First-principles data

crystal & space group & case & method & remark & result & expt. \\
\hline
Heusler MnCo$_2$Si & Fm$\bar{3}$m, cubic & +3% biaxial strain parallel to (110) & PBEsol & - & net magnetization 1.25 μB per atom & unstrained MnCo2Si (Fm-3m): saturation moment per atom 1.27 μB (ground state) \\
Ca$_4$OS$_3$ & Pmn2$_1$, orthorhombic & +3.6% [100]/[010] shear strain & PET-MAD-S 1.6 (machine-learned potential) & - & E$_{strain}$ 0.457 meV/atom; shear component of the stress tensor 0.143 GPa & - \\
Ba$_4$Pd$_2$CuAuP$_4$ & Imm2, orthorhombic & - & HSE06 & - & enthalpy of formation -1.01 eV/atom & - \\
Hg$_3$As$_2$Cl$_2$ & P$\bar{1}$, triclinic & - & GW (G₀W₀@HSE06) & - & computed VBM–CBM gap 1.62 eV & - \\
Ag$_4$Cu$_4$BiSb$_3$ & P$\bar{4}$3m, cubic & - & HSE06 & - & enthalpy of formation 0.03 eV/atom & - \\
VZn2Ga & P4/mmm & - & PBEsol & - & enthalpy of formation -0.16 eV/atom & - \\
Ti$_4$Pt$_4$In$_2$BiSb & I$\bar{4}$, tetragonal & +4.5% [110] uniaxial strain & r2SCAN & - & computed minimum direct band gap 0.763 eV & - \\
ordered Ba$_{0.5}$Sr$_{0.5}$SnN$_2$ & I$\bar{4}$, tetragonal & uniaxially strained by +1% along [110], zero transverse strain & PBEsol & doubtful & mean high-frequency relative permittivity 6.858; direction-averaged n(0) 2.619 & - \\
Nb$_4$TaTi$_3$Si$_4$ & C2/m, monoclinic & - & PET-OMat-S (machine-learned potential) & doubtful: the cell and its end members may not have kept one structure & energy of mixing ΔE$_{mix}$ (reference states: NbTiSi and NbTaSi, both in space group I4/mmm) -9.575 meV/atom & - \\
ZrTaC & P21/m & - & r2SCAN+SOC & - & enthalpy of formation -0.68 eV/atom & - \\
Ga4NAs2Sb & I-42m & - & LDA & - & enthalpy of formation -0.25 eV/atom & - \\
CuGaCl$_4$ & I$\bar{4}$, tetragonal & +1% biaxial strain parallel to (001) & r2SCAN & - & out-of-plane strain ε$_⊥$ for the (001) orientation -0.854 % & - \\
tetragonal platinum(II) sulfide & - & +2% [100] uniaxial strain & r2SCAN & - & computed minimum direct band gap 0.731 eV & PtS (tetragonal, B17, P42/mmc): band gap 0.64 eV (polycrystal, thermal gap, p-type) \\
RbSnInBr$_5$Cl & P1, triclinic & - & PBEsol & - & enthalpy of formation -1.19 eV/atom & - \\
BaPdHgGa & R3m, rhombohedral & - & HSE06 & - & computed VBM–CBM gap 0.00 eV & - \\
YMnSi & P4/nmm, tetragonal & - & LDA & - & density of states within about 0.2 eV of the Fermi energy 0.774 states/eV per atom; spin polarisation in the vicinity of the Fermi level -38.10 %; largest single-site spin moment (m$_{max}$) 2.354 Bohr magnetons & - \\
SrRhZn & P$\bar{6}$m2, hexagonal & - & PBEsol & - & Debye temperature derived from elastic moduli 236.6 K & - \\
Pb$_6$S$_3$SeTe$_2$ & C2/m, monoclinic & - & WC & doubtful & effective mass of electrons 0.14 mₑ & - \\
CdSnSSe & R$\bar{3}$m, rhombohedral & - & r2SCAN & - & effective mass of electrons 0.20 mₑ & - \\
half-Heusler lithium zinc arsenide & F$\bar{4}$3m, cubic & under an applied pressure of 3 GPa & PBEsol+D3(BJ) & - & computed VBM–CBM gap 1.12 eV & LiZnAs (F-43m) at ambient pressure: band gap 1.51 eV \\
beta1-Cu$_3$Al & - & +0.75% [111] uniaxial strain & MS-PBEl & - & density of states within about 0.2 eV of the Fermi energy 0.263 states/eV per atom; Fermi velocity averaged over the Fermi surface 11.92 10⁵ m/s; E$_{strain}$ 0.196 meV/atom; uniaxial stress (+ tensile, − compressive) 2.180 GPa & - \\
In$_2$GaAl$_3$P$_6$ & P$\bar{4}$m2, tetragonal & - & HSE06 & - & computed VBM–CBM gap 2.27 eV & - \\
platinum pernitride & Pa$\bar{3}$, cubic & - & r2SCAN & - & static relative permittivity 19.2 & - \\
MgCoB & P4/nmm, tetragonal & - & MS-PBEl & doubtful: it includes the strain energy of another functional's geometry & enthalpy of formation -0.17 eV/atom & - \\